Simulation summary

crystal	system	functional	remark	result
clean monoclinic HfO2(001) surface	etch step PF3(g) → F (on 2 Hf) + PF2 (on 1 Hf and 1 O) (PF3 breaking its P-F bond), surface area of 1.06 nm² per cell	r2SCAN+rVV10	not checked against measurements; the surface is metastable, as it has a lower form	intrinsic barrier from the adsorbed state 0.04 eV; transition state energy with respect to the separated reactants -0.83 eV; reverse reaction barrier 2.43 eV; maximum energy climb along the reaction path, from any state to a later one 0.04 eV
α-cristobalite SiO2(101) with 4.9 F per nm²	ligand transfer F* + HCl → Cl* + HF, which hands Cl to a top Si atom (originally bonded to 3 O and 1 F), 1.63 nm² cell	RPBE//r2SCAN+rVV10	r2SCAN+rVV10 missed its lab check on barriers	intrinsic barrier from the adsorbed state 1.82 eV; transition state energy with respect to the separated reactants 1.89 eV; barrier for the reverse step, starting from the adsorbed products 1.34 eV; largest cumulative energy rise from any state to a later one on the reaction and desorption pathway 1.89 eV
NH2/NH-terminated a-Si3N4 (4.3 NH2 nm⁻², 4.3 NH nm⁻²)	etch step (*N)Si(OH)3 + H2O(g) → *NH + Si(OH)4(g) (H2O breaking the last Si-N back bond; once the site has reacted with 2 H2O), reacting Si initially has nearest neighbors O at 1.62, 1.64 and 1.64 Å and N at 1.75 Å and loses its bond to the one at 1.75 Å, 1.16 nm² cell	rev-vdW-DF2//r2SCAN+rVV10	r2SCAN+rVV10 missed its lab check on barriers; its edge-sharing tetrahedra may be unusually reactive; one patch of a glass that a learned potential made; one site of one small amorphous model; the surface is metastable, as it has a lower form	ΔE‡ relative to the adsorbed reactants 1.52 eV; TS energy relative to isolated reactants 1.06 eV; ΔE‡_rev (adsorbed products → TS) 2.10 eV
Si(100)-(2×1) surface with every surface dimer terminated by one F per atom	etch step F2(g) → F (on a further Si) + F (on a further Si and a further Si), with the surface's Si-Si parted (the first reaction of F2 near the Si-Si dimer bond of (*Ge)2(*SiF)SiF; Ge in place of two of the site's Si neighbours), surface area of 1.18 nm² per cell	r2SCAN+rVV10	this method missed its lab check on barriers; another bond may react more easily; no saddle was found	reaction barrier with respect to the path's starting point 0.00 eV
adsorbate-free GaP(110)	reaction Mg(C5H5)2(g) → MgC5H5* + C5H5* (dissociative adsorption; MgC5H5 goes to the P atom and C5H5 to the Ga atom) at two bonded surface atoms (bare Ga and bare P), A = 1.25 nm² per surface cell	r2SCAN+rVV10	this method missed its lab check on barriers; the saddle covers only part of the step	forward reaction barrier from the adsorbed state 1.24 eV; ETS relative to separated reactants 0.03 eV; Ea,rev 0.67 eV; overall barrier height, largest energy difference between any state and a later, higher one 1.24 eV
bare TiN(100) surface	reaction benzaldehyde → C7H6O* (in which its C bonds to the surface's N), A = 1.16 nm² per cell	r2SCAN+rVV10	this method missed its lab check on barriers	transition-state energy relative to the adsorbed state 1.13 eV; ETS relative to the separated reactants -1.21 eV
clean Si0.5Ge0.5(001)-(2×1) strained to Si (−2.0%)	reaction SiH4(g) → SiH3* + H* (dissociative adsorption; SiH3 goes to the Si atom and H to the Ge atom) at the two atoms of one dimer (bare Si and bare Ge), A = 2.36 nm² per surface cell	HSE06-D3(BJ)//r2SCAN+rVV10	r2SCAN+rVV10 missed its lab check on barriers; one random arrangement of the alloy	forward reaction barrier from the adsorbed state 0.57 eV; ETS relative to separated reactants 0.10 eV; Ea,rev 2.05 eV; overall barrier height, largest energy difference between any state and a later, higher one 0.57 eV
clean Co(0001) surface	reaction Ru(C6H6)(chd) → C12H13Ru* + H* (by C-H scission; Ru(C6H6)(chd) = (benzene)(1,3-cyclohexadiene)ruthenium), A = 0.84 nm² per cell	optB88-vdW//r2SCAN+rVV10	r2SCAN+rVV10 missed its lab check on barriers; a higher saddle may lie on the way; crowded by its periodic images; the adsorbed molecule has a nearly broken bond	transition-state energy relative to the adsorbed state 1.16 eV
clean Ru(0001) surface	reaction benzaldehyde → C7H5O* + H* (by C-H scission), A = 1.01 nm² per cell	rev-vdW-DF2//r2SCAN+rVV10	r2SCAN+rVV10 missed its lab check on barriers	transition-state energy relative to the adsorbed state 0.46 eV; ETS relative to the separated reactants -2.88 eV
clean monoclinic ZrO2(-111)	reaction Hf(NMe2)4 → Hf(NMe2)3* + NMe2* (dissociative adsorption), A = 1.33 nm² per surface cell	ωB97M-V//r2SCAN+rVV10	r2SCAN+rVV10 missed its lab check on barriers; a higher saddle may lie on the way	forward reaction barrier from the adsorbed state 0.91 eV; ETS relative to separated reactants -3.20 eV; Ea,rev 0.29 eV
clean W(110) surface	reaction C4H12NSi* + H2 → C4H13NSi + H* at a full inhibitor layer of bis(dimethylamino)dimethylsilane (bound by SiMe2(NMe2)2 → SiC4H12N* + C2H6N*; 1.3 per nm²), A = 1.48 nm² per cell	r2SCAN+rVV10	this method missed its lab check on layers' densities and losses; the products lie above the transition state; the saddle covers only an earlier part of the step; the saddle may be that of another motion	transition-state energy relative to the adsorbed state 0.18 eV; ETS relative to the separated reactants 0.13 eV
hydrogen-terminated AlN(0001) surface	reaction CH3(g) + H* → CH4(g) (abstraction by a radical) at a surface Al atom, three out of four top-layer atoms carry H, 1.00 nm² simulation cell	HSE06-D3(BJ)//r2SCAN+rVV10	r2SCAN+rVV10 missed its lab check on barriers	forward reaction barrier from the adsorbed state 0.44 eV; ETS relative to separated reactants -0.65 eV; ΔE‡_rev (adsorbed products) 0.99 eV; max(Ej − Ei) over all states i and later states j of the reaction path, including the desorbed state 0.63 eV
hydroxylated α-Al2O3(0001), with 15.3 bridging OH per nm²	reaction O-H* + O-GaMe2* → (O)2GaMe* + CH4 (later ligand exchange; following O-H* + GaMe3 → O-GaMe2* + CH4; the grafted Ga is bonded to one O and one OH of the surface), 1.37 nm² cell	r2SCAN+rVV10	this method missed its lab check on barriers	ΔE‡ 1.31 eV; ΔE‡_rev (adsorbed products) 1.87 eV